Calculated properties

* monoclinic B₂CoPd (P2₁/c, no. 14), (2,2) superlattice: r2SCAN density of states within about 0.4 eV of the Fermi level 0.436 states/eV per atom, shear modulus (Hill average) 69.19 GPa, Young's modulus (Hill average) 190.5 GPa, Poisson's ratio (Hill average) 0.377, longitudinal speed of sound in a polycrystal 6.369 km/s, transverse speed of sound in a polycrystal 2.833 km/s